When Ru(EtCp)2 adsorbed on bare GaAs(110) (associative (non-dissociative) adsorption at 0.74 nm⁻²) is calculated with r²SCAN+rVV10, the shortest nonbonded distance from adsorbate H to surface Ga is 2.35 Å, the largest change in Ru-C bond length on adsorption is 0.013 Å, the largest change in C-H bond length on adsorption is 0.013 Å and the largest change in C-C bond length on adsorption is 0.011 Å.